Simulation summary

- Al$_{4}$PAs$_{3}$ (I-42m, no. 121): PET-OMat-S (machine-learned potential) E$_{form}$ -0.5 eV per atom
- ZrHfO$_{4}$ (P2$_{1}$/c, no. 14): DFT-PBEsol E$_{form}$ -3.5 eV per atom
- TiV2MoN4 (P3m1), P3m1 order with 4% unlike pairs: DFT-PBEsol E$_{form}$ -1.2 eV per atom
- zinc-blende WN: MACE-MPA-0 (machine-learned potential) E$_{form}$ 0.1 eV per atom [measured: WN (phase not stated): formation enthalpy = -24 kJ/mol, or -0.124 eV/atom]
- YScN2 (P3m1): DFT (LDA) (remark: doubtful: it includes the strain energy of another functional's geometry) E$_{form}$ -2.1 eV per atom
- Ga4Sb3P (P-43m): PET-OMAD-S (machine-learned potential) E$_{form}$ -0.2 eV per atom
- phenacite-type Ge$_{3}$N$_{4}$, started as P63: MACE-MPA-0 (machine-learned potential) E$_{form}$ -0.1 eV per atom [measured: Ge3N4 (phase not stated): formation enthalpy = -0.0935 eV/atom (298 K)]
- TaW$_{5}$ (Cmmm, no. 65): PW91 E$_{form}$ 0.0 eV per atom
- GeAs$_{2}$S$_{2}$Te$_{2}$ (Imm2, no. 44): DFT (LDA) (remark: doubtful: it includes the strain energy of another functional's geometry) E$_{form}$ 0.0 eV per atom
- Ge$_{3}$Si$_{3}$N$_{8}$ (R3, no. 146): PBEsol+D3(BJ) (remark: doubtful: it includes the strain energy of another functional's geometry) E$_{form}$ -0.7 eV per atom
- SnZrS$_{4}$, 2D sheet: DFT-PBEsol E$_{form}$ -0.9 eV per atom
- Mo$_{4}$Zr$_{8}$CN$_{3}$ (P-3m1, no. 164): DFT-PBE (remark: doubtful: it includes the strain energy of another functional's geometry) E$_{form}$ -0.6 eV per atom
- InScY$_{2}$N$_{4}$ (C2/m, no. 12): RPBE (remark: doubtful: it includes the strain energy of another functional's geometry) E$_{form}$ -1.0 eV per atom
- AlInRb$_{2}$Se$_{4}$ (I-42m, no. 121): PET-OMat-S (machine-learned potential) E$_{form}$ -1.0 eV per atom
- NbTaN$_{2}$ (Imm2, no. 44): PET-MAD-S 1.6 (machine-learned potential) E$_{form}$ -1.4 eV per atom
- Zn3Sb2P4 (P-43m): DFT-PBE (remark: doubtful: it includes the strain energy of another functional's geometry) E$_{form}$ 0.3 eV per atom
- MoWS$_{4}$ (R3m, no. 160): r²SCAN+rVV10 (remark: doubtful: it includes the strain energy of another functional's geometry) E$_{form}$ -1.0 eV per atom
- Ni$_{2}$Na$_{4}$K$_{2}$O$_{5}$ (P4$_{2}$/mnm, no. 136): PBE+U E$_{form}$ -1.3 eV per atom
- Ga$_{2}$In$_{3}$P$_{4}$As (Imm2, no. 44): DFT-PBEsol E$_{form}$ -0.2 eV per atom
- Co4GeSi3 (R3): revPBE E$_{form}$ -0.4 eV per atom
- AlGaLu$_{2}$O$_{6}$ (R3, no. 146): DFT (LDA) E$_{form}$ -3.4 eV per atom
- ordered InGa0.5Al0.5O3 (Cm): DFT (LDA) (remark: doubtful: it includes the strain energy of another functional's geometry) E$_{form}$ -2.1 eV per atom
- Pd$_{2}$BaP$_{2}$ (I4/mmm, no. 139), started as C2/m: MACE-MPA-0 (machine-learned potential) E$_{form}$ -0.8 eV per atom
- SnRuSr$_{2}$O$_{6}$ (P4/mmm, no. 123): SevenNet-0 (machine-learned potential) E$_{form}$ -2.0 eV per atom